DFT results

formula  system  theory  net spin moment of the cell [μB]  largest spin moment on one atom [μB]
scheelite-type lutetium orthovanadate  Gd_V, substituted fraction x = 1/4  PBEsol  5  6.604